Computed values

According to optB86b-vdW, SrCaIr2Fe2Ge4 in C222 has a density of electronic states g(E) within roughly 0.2 eV on either side of the Fermi level of 0.850 states/eV per atom, a spin polarization near E_F of -61.56 % and a largest local spin magnetic moment μ_spin of 1.359 μB.